Simulation summary

B1 AmP; LDA; density of states within about 0.4 eV of the Fermi level 2.027 states/eV per atom; spin polarisation near the Fermi level 95.39 %; largest spin moment on one atom 5.671 μB
TiMo8 in C2/m, (010) surface, 8.8 Å film; HSE06 (remark: doubtful: it includes the strain energy of another functional's geometry); surface energy 3.18 J/m2
Ba2SrFe2PbO9 in P-3m1; PBEsol; density of states within about 0.4 eV of the Fermi level 0.291 states/eV per atom; spin polarisation near the Fermi level -29.16 %; largest spin moment on one atom 2.921 μB
Pt2CoW in I4/mmm, Hf_W, site fraction 1/9; N12; density of states within about 0.4 eV of the Fermi level 1.025 states/eV per atom; spin polarisation near the Fermi level -23.83 %; net spin moment of the cell 4.746 μB; largest spin moment on one atom 0.899 μB
(0 1 0)-oriented ErSeO3Cl surface in Pnma, film thickness 10.4 Å; HSE06; ionization energy 8.19 eV
(0 1 0)-oriented Pt2Mg5Ba surface in Immm, film thickness 4.1 Å; r²SCAN+SOC; surface energy 0.81 J/m2
(11-20)-oriented CdMg4Te5 surface in R3m, film thickness 6.8 Å; HSE06; calculated band gap 2.95 eV
wolframite TaInO4, Ir_Ta, site fraction 1/4; RS-DDH; calculated gap between filled and empty levels 1.981 eV; net spin moment of the cell 2 μB; largest spin moment on one atom 0.964 μB
AuRh2Y5 in Fmmm; MGGAC; density of states within about 0.4 eV of the Fermi level 0.836 states/eV per atom
GaN in P42/mnm; HSE06; calculated widest gap near the Fermi level 3.192 eV; calculated gap between filled and empty levels 3.192 eV; vs measured: GaN (hexagonal): band gap 3.4 eV (298 K, direct, approximate)
Ag8Ge in I4/mmm; r2SCAN; energy of formation 0.06 eV/atom
Al3Cu2Ir2Ru3 in P-1, neutral Ru_Ir, 30-atom supercell, elemental reference states; HSE06 (remark: doubtful: it includes the strain energy of another functional's geometry); defect formation energy 0.83 eV
GaNi2P, slab cut parallel to the (010) plane, ~8 Å thick, indexed on the ordered crystal's axes, outermost P replaced by Sb; r2SCAN; work function 4.67 eV
SnTiBa2O6 in Pmm2, H_O (site 2 of 5), H doping level: 16.7%; HSE06; calculated widest gap near the Fermi level 2.064 eV; calculated gap between filled and empty levels 0.000 eV
In2NbTa2S6 in C2, P_S, site fraction 1/18; PET-OMAD-S (machine-learned potential); substitution energy 1.44 eV
(0 0 1)-oriented HgTlLiTe2 surface in C2/m, film thickness 9.1 Å; r²SCAN+SOC (remark: doubtful: it includes the strain energy of another functional's geometry); surface energy 0.13 J/m2